Q: What does DFT-r2SCAN give for manganese monoboride (MnB) in Cmcm (biaxially strained by -0.8% in the (010) plane)?
A: The DOS within ~0.2 eV of EF is 0.303 states/eV per atom, the ⟨vF⟩ is 3.564 10⁵ m/s, the spin polarization around the Fermi energy is 4.80 % and the largest atomic spin magnetic moment is 2.172 μ_B.